Calculated properties

Task: estimate the r²SCAN result for a Zn atom (with a share of the trapped electrons; neighbours O at 1.99, 2.02 and 2.31 Å; nearest metal Zn at 2.42 Å; 3.27 Å from the defect) at interstitial H (charge -1; as a hydroxyl; nearest metals Zn at 2.5 Å, Zn at 2.5 Å, Zn at 3.3 Å, Zn at 3.4 Å and Zn at 3.6 Å) in non-crystalline Ga-Zn oxide of metal composition Ga:Zn = 1:5 (remark: a learned potential made the glass; it may ionize in a larger cell; metals trap two of the electrons, and in HSE06 such forms are almost never as stable as charge +1).
Answer: defect-induced increase in the s-electron population of the atom's sphere 0.08

Task: estimate the optB88-vdW//rev-vdW-DF2 result for the reaction Rh(cod)(Cp)* + O* → Rh(Cp)* + cyclo[CH(O)CH2CH2CHCHCH2CH2CH]* on Rh(211) precovered with 7.9 O per nm² (1.78 nm² cell, cod: 1,5-cyclooctadiene) (remark: the same calculation in rev-vdW-DF2 missed its lab check on clean surfaces' barriers; the surface itself rearranges; the layer rearranges into a higher form than its reference, and a lower one may exist; an adsorbate's ring lies on the surface, and has nearly left its metal; the barrier may be too high, as the path starts above the reactants' lowest state; the barrier may be too low, as DFT didn't follow the whole path; DFT didn't follow the whole path).
Answer: E_TS − E_IS, with the reactants adsorbed separately as the initial state 1.34 eV

Q: What does r2SCAN with a full core hole give for an O atom (neighbours Zn at 1.92 Å (which has 4 O), In at 2.10 Å (4 O), In at 2.14 Å (5 O), Zn at 2.27 Å (5 O)) in amorphous In-Ga-Zn oxide (In:Ga:Zn = 1:1:4) (defect-free, quenched sample 5, 1 eV broadening, energy scale calibrated to ZnO's measured peak) (remark: not checked against measurements; a learned potential made the glass)?
A: The O K-edge absorption cross section at the 1st of 4 peaks is 1.08 Mb, the X-ray absorption cross-section σ at the 2nd of 4 O K-edge peaks is 1.01 Mb, the σ_peak (O K-edge XAS, peak 3 of 4) is 0.47 Mb and the σ_peak (O K-edge, peak 4 of 4) is 0.55 Mb.

Q: What does r2SCAN on r2SCAN+rVV10 geometries give for a surface Si atom (bonded to 4 O, and to N of the adsorbate; 1.5 Å below the adsorbate-free surface's top heavy atom) beside intact adsorbed (3-aminopropyl)triethoxysilane on dried non-crystalline SiO2 with strained, surface-exposed Si and free OH at an areal density of 1.4 nm⁻² (θ = 0.69 nm⁻²) (remark: one small patch, and a learned potential made the glass; the surface is metastable, as it has a lower form)?
A: The atoms-in-molecules (AIM) charge on Si in the ground state is 3.21 e and the atoms-in-molecules (AIM) charge on Si with the core vacancy present and its charge counted is 3.27 e.

Q: What does HSE06-D3(BJ)//r2SCAN+rVV10 give for the etch step (*N)SiF3 + HF(g) + HF(g) → *NH + HF(g) + SiF4(g) (HF breaking the last Si-N back bond, with a second HF as the proton's relay; once the site has reacted with 2 HF; the site also has a dative bond to *NH2) on amorphous Si3N4 with 4.3 NH2 and 4.3 NH per nm² (at the Si that starts bonded to F at 1.61, F at 1.61, F at 1.63, N at 1.73 and N at 2.15 Å, whose 1.73 Å bond breaks, 1.16 nm² cell) (remark: not checked against measurements; its edge-sharing tetrahedra may be unusually reactive; one patch of a glass that a learned potential made; one site of one small amorphous model; the by-product is still bonded; the surface is metastable, as it has a lower form)?
A: The energy of reaction from infinitely separated reactants to surface-bound products prior to desorption is -1.36 eV and the energy to remove the two co-adsorbed product molecules to the gas phase is 1.02 eV.

Q: What does PBE0-D3(BJ) on r2SCAN+rVV10 geometries give for the reaction Zr-O + NH3 → Zr-NH2 + H-O of one molecule with one Zr-O bond in amorphous phase of ZrSiO4 (at one 1.93 Å bond selected for low transition-state and product energies, attacked Zr coordinated by 7 O, leaving O by 2 Zr, Zr–O–Zr angle 116°) (remark: a learned potential made the glass)?
A: The calculated supercell bandgap at the Γ point prior to insertion of the molecule is 6.26 eV and the calculated cell bandgap at the Γ point with the molecule adjacent, prior to reaction is 6.18 eV.

Task: estimate the HSE result for O on P's site next to Sn on In's site in zinc-blende InP (F-43m) (in its lowest form at each charge).
Answer: V_rel (q = 0) -15.8 Å^3, strain derivative of the formation energy in charge state 0 under tensile biaxial strain in the (001) plane 63 meV/%, dE_f/dε for uniaxial stress ∥ [110] (ε > 0 in tension, q = 0, min. over orientations) -14 meV/% and strain derivative of the defect formation energy for uniaxial stress along [110] (tensile strain positive), charge state 0, maximum over defect orientations 77 meV/%

Q: What does DD-PBE0 give for interstitial O in amorphous In-Ga-Zn oxide (In:Ga:Zn = 2:1:3) (remark: a learned potential made the glass; not checked against measurements; it may sooner change its charge at most sites; a lower hop is often missed)?
A: The standard deviation over sites of the lowest single-hop barrier (charge 0, the O-O bond passes to another pair of O) is 0.18 eV.

Task: estimate the HSE result for a near-interface oxygen vacancy in the Al2O3/As-terminated In0.5Ga0.5As(001) stack (3.0 Å into the amorphous Al2O3 from interface 2, the lower As-terminated (001) face of In0.5Ga0.5As against Al2O3, at a site bonded to 3 Al) (remark: one site in one model; shallow levels aren't counted; includes a wider rearrangement of the stack).
Answer: stable charge from the valence band maximum to the conduction band minimum of In0.5Ga0.5As 0.00 e

Q: What does r²SCAN give for cubic ruthenium monosilicide (Pm-3m, #221) (constant hydrostatic P = −2 GPa, (110)[001] shear, other σ_ij relaxed, stress and strain referenced to the state under P alone) (remark: past the first instability in r2SCAN)?
A: The Ru-Si bond length (most elongated bond of this type) under a shear strain of 14% is 2.742 Å, the Ru-Si bond length (most elongated bond of this type) under a shear strain of 17.5% is 2.811 Å, the Ru-Si bond length (most elongated bond of this type) under a shear strain of 21% is 2.883 Å, the Ru-Si bond length (most elongated bond of this type) under a shear strain of 24.5% is 2.957 Å, the Ru-Si bond length (most elongated bond of this type) under a shear strain of 28% is 3.031 Å and the Ru-Si bond length (most elongated bond of this type) under a shear strain of 31.5% is 3.105 Å.

Task: estimate the r²SCAN result for a Zn atom (bonded to 4 O; 3.70 Å from the defect) at an O vacancy holding one H (charge -1; as H on metal; the missing O was bonded to 2 In and 1 Zn; nearest metals In at 1.8 Å, In at 1.9 Å, Zn at 2.2 Å, Ga at 3.3 Å and Zn at 3.5 Å) in non-crystalline InGaZnO4 formed by cooling at 3 kelvin per picosecond (remark: such values missed their lab check; a learned potential made the glass; it may ionize in a larger cell; metals trap two of the electrons, and in HSE06 such forms are almost never as stable as charge +1).
Answer: C_Q (e²qQ/h) of ⁶⁷Zn -20.0 MHz and quadrupolar asymmetry 0.71

Q: What does rev-vdW-DF2 give for an ordered monolayer of the phosphonic acid C11H26NO3P (R-PO(OH)2 → RPO3H* + ½ H2, R = 11-aminoundecyl) on clean Ni(111) (surface density 4.81 molecules per nm², 1 in each cell) (remark: this kind of calculation missed its lab check)?
A: The height of the monolayer's topmost atom above that of the uncoated surface, excluding hydrogen atoms is 17.3 Å.

Task: estimate the LC-ωPBE-D3(BJ)/SMD//B3LYP-D4 result for the aqueous cleavage of the Hf-O bond of Hf(OH)3-OZr(OH)3 (a cluster model of doped or mixed HfO2) by HF (explicit solvation by 3 further H2O, 1 mol dm⁻³ etchant, mechanism in which the metal first coordinates the new ligand) (remark: this method missed its lab check; the metal has fewer neighbors than in many solids, so may react far more easily than its film; the metal may hold too few waters; ωB97M-V's barriers on metals are below measured ones; forms with a further bridge, which can be much lower, were left out).
Answer: Gibbs free energy of activation ΔG‡ at 25 °C for the greatest climb from the reactants or any previously reached minimum 51.9 kJ mol⁻¹ and common logarithm of the transition-state theory (TST) rate per bond per second in 1 molar etchant at 25 °C 3.7

Q: What does harmonic transition-state theory on rev-vdW-DF2 give for the reaction MoO2Br2* → MoO2Br* + Br* on Si-terminated tetragonal MoSi2(112) precovered with 8.1 Cl per nm² (1.24 nm² cell) (remark: this method missed its lab check on clean surfaces' barriers; the layer has a lower arrangement that the search missed; the barrier may be far too high, as the path may not begin at the reactant's lowest pose; the saddle has no imaginary mode on a rigid slab; the surface itself rearranges; the layer rearranges into a higher form than its reference, and a lower one may exist; may include a further rebuilding of the surface; may be too fast, as any rise to the separated fragments isn't counted)?
A: The base-10 logarithm of the reaction probability per incident gas molecule at 300 °C, if not blocked by the layer is -13.1.

Task: estimate the PBEsol + Kubo-Greenwood result for randomly placed F atoms on Ru sites in RuAl (Pm-3m) (11.8 per 100 lattice sites, or 24% of the Ru sites, atoms at rest, averaged over directions) (remark: the lattice partly rebuilt itself on relaxing).
Answer: residual resistivity ρ_0 147 μΩ·cm and specific residual resistivity of the defects ρ_0/c 12 μΩ cm per % of sites

Task: estimate the LAK on r2SCAN geometries result for the monoclinic β polymorph of Ga2O3 (C2/m) with O-site I doping (site fraction 5.56%, dopant density 3.2×10²¹/cm³) (neutral dopant array, 3 Ga nearest neighbours (1 tetrahedral), unrelaxed cell (undoped r2SCAN lattice), SOC off) (remark: not checked against measurements).
Answer: calculated forbidden energy gap of the dopant-free host 3.246 eV

Task: estimate the DD-r2SCAN result for a substitutional Au impurity at the Ti site in rutile titanium dioxide (P42/mnm, #136) (net magnetization 0 μB (q = -1), 1 μB (q = -2)) (remark: depends on the cell's size; the host also self-traps holes; a lower state was found; such values missed their lab check).
Answer: E_em^vert (h⁺ capture, initial q = -2) 1.23 eV and vertical photoionization energy for hole emission from charge state -1 3.25 eV

Q: What does HSE give for a complex of a substitutional Mg impurity at the Ga site and an interstitial H atom in zinc-blende gallium phosphide (charge -1, spin 1/2, about Cs symmetry, nucleus: Ga with 4 P at 2.35 to 2.36 Å, 3.87 Å from the atom with the most spin) (remark: this charge is never the stable one; the isotropic part lacks core polarization)?
A: The smallest-magnitude principal value of the ⁶⁹Ga hyperfine tensor is 120 MHz, the ⁶⁹Ga principal hyperfine coupling constant (second largest in magnitude) is 122 MHz and the largest-magnitude principal value of the ⁶⁹Ga hyperfine tensor is 136 MHz.

Task: estimate the ωB97M-V/C-PCM//B3LYP-D4 result for the aqueous oxidation of the Ge-Si bond of Ge(SiH3)3-SiH3 (a cluster model of SiGe) by ClO⁻ (3 further explicit waters, etchant at 1 mol/L, multistep oxidation) (remark: this method missed its lab check; the change with temperature is unreliable; only the oxidant's O transfer was searched, and its Cl transfer may be much faster; ωB97M-V's barriers for Ge and SiGe are far above those from measured etch rates).
Answer: common logarithm of the transition-state theory (TST) rate per bond per second in 1 molar etchant at 80 °C 3.8

Task: estimate the r2SCAN molecular dynamics result for the recoil ejection of ZnF from the surface of fluorinated wurtzite ZnO(0001), with 5.6 bridging F per nm² (Zn at z_top − 1.10 Å (z_top = highest atom), ZnF kicked as one unit along the outward normal with its shared ligands, bonded to the surface via 3 Zn-O, 1 Zn-F and 2 F-Zn, A = 1.08 nm², T = 0 K, 6.233 eV recoil, single trajectory) (remark: may be off, as the trajectory didn't conserve energy well).
Answer: ΔPE at 14.95 fs 1.00 eV, ΔPE at 31.02 fs 2.28 eV, ΔPE at 51.93 fs 3.62 eV, ΔPE at 75.93 fs 4.31 eV, ΔPE at 111.93 fs 4.06 eV and ΔPE at 150.93 fs 5.07 eV

Q: What does r²SCAN give for an interstitial Ta atom in monoclinic hafnium oxide (charge state +3) (remark: the ground state's spin is unsure)?
A: The O Bader charge averaged over 2 atoms located 2.0 Å from the center of the defect is -1.31 e, the O Bader charge averaged over 3 atoms located 2.1 Å from the center of the defect is -1.30 e, the net Bader charge of one oxygen atom located 2.3 Å from the centre of the defect is -1.35 e, the net Bader charge of one oxygen atom located 2.4 Å from the centre of the defect is -1.35 e, the net Bader charge of one hafnium atom located 2.5 Å from the centre of the defect is 2.33 e and the Hf Bader charge averaged over 2 atoms located 2.9 Å from the center of the defect is 2.59 e.

Q: What does r2SCAN+rVV10 give for the reaction B-N + CH3OH → B-OCH3 + H-N of one molecule with one B-N bond in H-containing amorphous SiBCN (8 at.% H, simulated as Si28B24N54C8H10) (at one 1.43 Å bond picked as typical, with the attacked B bonded to 2 N and 1 C, and the leaving N to 2 B and 1 Si at angles of 107° and 120° to the bond, with the molecule beside it, before it reacts) (remark: the glass is a bond-switching model)?
A: The separation between the B under attack and the departing N is 1.43 Å, the distance from the molecule-derived O to the attacked B site is 5.35 Å, the separation between the incoming molecule's O and the transferred H is 0.98 Å and the N(leaving)–H(transferred) distance is 7.02 Å.

Q: What does LAK on r2SCAN geometries give for an In atom (neighbours O at 2.11, 2.15 and 2.26 Å; H at 1.84 and 1.87 Å; nearest metal In at 3.18 Å; 1.74 Å from the defect) at an O vacancy holding two H (charge 0; as two H on metals; the missing O was bonded to 3 In and 1 Zn; nearest metals In at 1.7 Å, Zn at 2.3 Å, In at 2.4 Å, In at 2.7 Å and In at 3.6 Å) in non-crystalline In-Zn oxide of metal composition In:Zn = 1:3 (remark: such values missed their lab check, which had only other elements; a learned potential made the glass)?
A: The ¹¹⁵In quadrupolar coupling constant C_Q is 235 MHz and the quadrupolar asymmetry is 0.63.

Q: What does r2SCAN+rVV10 give for Cu(111) + 18.2 Br/nm² (adsorbed on the bare surface) (A = 0.66 nm² per surface cell) (remark: a lower structure may exist; a rebuilt layer, which a real surface needn't reach; from a provisional projection)?
A: The ⟨ICOHP⟩ of intact Cu–Cu back bonds, before modification, surface Cu sites taking up 2 added Br is -0.83 eV and the back-bond strength as mean ICOHP after modification, intact Cu–Cu bonds of surface Cu bonded to 2 added Br is -0.81 eV.

Task: estimate the r²SCAN result for a Ga atom (bonded to 4 O; 3.27 Å from the defect) at an O vacancy (charge +2; the missing O was bonded to 2 In and 2 Ga; nearest metals Ga at 2.1 Å, In at 2.3 Å, Ga at 2.4 Å, In at 2.7 Å and Ga at 3.3 Å) in amorphous In-Ga-Zn-O (In:Ga:Zn = 2:3:1) (remark: not checked against measurements; a learned potential made the glass; without the cell's charged background, about 0.2 eV higher per unit of positive charge; with the core hole its sign may differ).
Answer: initial-state Ga 1s binding energy relative to the average for gallium in the defect-free film 0.12 eV and defect-induced initial-state shift in the Ga 1s binding energy of the same atom 0.33 eV

Task: estimate the ωB97M(2) with measured sublimation enthalpies and rev-vdW-DF2's formation energy of the solid result for the reaction Ni(tmeda)Cl2(g) + 6 SiH3Cl(g) → NiSi2(s) + tmeda(g) + 4 SiH2Cl2(g) + 5 H2(g) (tmeda: tetramethylethylenediamine) (remark: the same calculation in ωB97M-V missed its lab check).
Answer: enthalpy of reaction at 298 K -1.77 eV

Q: What does ωB97M-V/C-PCM//B3LYP-D4 give for Sc–O bond cleavage in Sc(OH)2(H2O)-OSc(OH)2(H2O) (a cluster model of Sc2O3) by OH⁻ in aqueous solution (hydrolysis reaction, 3 additional explicit waters, etchant concentration 1 mol/L) (remark: this method missed its lab check; includes the metal's uptake of water; the metal may hold too few waters; forms with a further bridge, which can be much lower, were left out)?
A: The Gibbs energy ΔG of the post-reactive complex relative to the reactants at infinite separation (25 °C) is -96.4 kJ mol⁻¹.

Task: estimate the r2SCAN+rVV10//rev-vdW-DF2 result for MoO2Cl on Si-precovered (17.7 nm⁻²), Si-terminated Mo3Si(110) (lateral cell area: 1.35 nm²) (remark: the same calculation in rev-vdW-DF2 missed its lab check on clean surfaces; the search may have missed a lower arrangement of the layer; the clean surface was searched harder than the layer).
Answer: ΔE_ads relative to the clean surface (positive = weaker adsorption) 0.43 eV

Q: What does RPBE on r2SCAN geometries give for Na_Ta substitutional defect in amorphous Ta4N (mean across local environments, one per site) (remark: not checked against measurements; a learned potential made the glass; only 1 site gave a value; sites were chosen for an easy hop of the host's atom)?
A: The binding energy to a neighboring Ta vacancy (positive = attractive) is -0.10 eV, the migration energy for exchange with a neighbouring Ta vacancy is 0.21 eV and the vacancy-mechanism activation energy referenced to Ta self-diffusion, ΔE_m − E_b with E_b positive for attraction is -1.19 eV.

Task: estimate the r²SCAN result for an O atom (neighbours Ga at 1.85 Å (which has 4 O), Zn at 1.98 Å (4 O), In at 2.11 Å (6 O); 2.54 Å from the defect) at an O vacancy holding one H (charge +1; as H on metal; the missing O was bonded to 2 Ga and 1 Zn; nearest metals Ga at 1.9 Å, Ga at 1.9 Å, Zn at 2.3 Å, Zn at 3.6 Å and Zn at 3.7 Å) in amorphous In-Ga-Zn-O (In:Ga:Zn = 1:4:1) (remark: such values missed their lab check; a learned potential made the glass).
Answer: nuclear quadrupole coupling constant C_Q of ¹⁷O 4.77 MHz and quadrupolar asymmetry 0.84

Task: estimate the r²SCAN result for an interstitial Rh atom in tetragonal tungsten disilicide (I4/mmm, #139).
Answer: net Bader charge of rhodium -2.79 e, Rh site moment, m(Rh) 0 Bohr magnetons, V_rel 25.2 Å^3, shortest Rh-Si interatomic distance 2.14 Å and shortest Rh-W interatomic distance 2.66 Å

Q: What does LAK ΔSCF on r2SCAN geometries give for an O atom (neighbours Zn at 1.92 Å (which has 3 O), Zn at 1.94 Å (4 O), Zn at 2.00 Å (4 O), In at 2.10 Å (5 O); 3.43 Å from the defect) at interstitial H (charge -1; as H on metal; nearest metals Zn at 1.6 Å, Zn at 1.9 Å, In at 2.0 Å, Zn at 2.2 Å and In at 3.4 Å) in amorphous In-Ga-Zn-O (In:Ga:Zn = 5:1:6) (remark: not checked against measurements; a learned potential made the glass; usually not the lowest form at this charge; without the cell's charged background, about 0.2 eV higher per unit of positive charge)?
A: The oxygen 1s core-level binding energy minus its mean value in the film without defects is 0.82 eV.